Compound; System; Theory; Remark; Result
S/NiAl(110) with 17.3 S atoms nm⁻² adsorbed on the originally clean surface; 0.92 nm² cell; r²SCAN+rVV10; "a rebuilt layer, which a real surface needn't reach; from a provisional projection; r2SCAN+rVV10's magnetism here may be an artefact"; "initial-state average ICOHP of the back bonds to Ni left unbroken, for surface Al that gains 1 added S neighbors -1.32 eV; final-state average ICOHP of the unbroken back bonds to Ni of surface Al atoms having 1 added S neighbours -1.28 eV"
F/NiSi(010) (coverage 10.6 atoms nm⁻², clean starting surface, Pnma cell with b shortest); 1.13 nm² cell; r²SCAN+rVV10; "a rebuilt layer, which a real surface needn't reach; from a provisional projection; the starting surface has a lower form"; "mean pre-modification ICOHP of the unbroken back bonds to Ni for a lifted surface Si atom that binds 3 added F -2.06 eV; ⟨ICOHP⟩ of intact Si–Ni back bonds after modification (lifted surface Si carrying 3 added F) -3.87 eV"
H/Ni(111) with 9.6 H atoms nm⁻² adsorbed on the originally clean surface; 0.62 nm² cell; r²SCAN+rVV10; "from a provisional projection; its electronic state is in doubt"; "baseline mean ICOHP per surviving Ni–Ni back bond, prior to modification, surface Ni that goes on to bond 2 added H -1.09 eV; bond-averaged ICOHP for intact back bonds from surface Ni with 2 added H to neighboring Ni, after modification -0.94 eV"